Calculated properties

formula & space group & functional & remark & energy of mixing ΔE_mix (reference states: Ta5Al6 and W5Al6, both in space group Cmmm) [meV atom⁻¹] \\
\hline
orthorhombic Ta3W2Al6 & Cmmm & PET-OMAD-S (machine-learned potential) & doubtful: the cell and its end members may not have kept one structure & -2.214 \\